Calculated properties

hydroxylated monoclinic HfO2(-111), with 2.3 terminal OH and 2.3 bridging OH per nm², reaction O-TaCl4* + H2O → O-TaCl3(OH)* + HCl (co-reactant's ligand exchange; following O-H* + TaCl5 → O-TaCl4* + HCl; the grafted Ta is bonded to two O of the surface), 1.31 nm² cell by rev-vdW-DF2//r2SCAN+rVV10 (remark: r2SCAN+rVV10 missed its lab check on barriers; a higher saddle may lie on the way; the barrier may be largely the molecule's release from another site; the products lie above the transition state; the reference surface relaxed to a lower form; the saddle covers only part of the step; the surface rearranged as it relaxed) => activation energy from the adsorbed state 1.10 eV, TS energy relative to isolated reactants -0.23 eV, overall kinetic barrier (largest E_later − E_earlier over all pairs of states, counting desorption) 1.46 eV
product complex of the gas-phase ligand exchange Hf(N(CH3)2)4 + SiH(CH3)3 → HfH(N(CH3)2)3 + Si(CH3)3(N(CH3)2), singlet state by PBE0-D3(BJ)//ωB97X-D3(BJ) (remark: not checked against measurements) => relative enthalpy at 298 K (vs. separated reactants) 2.0 kJ mol⁻¹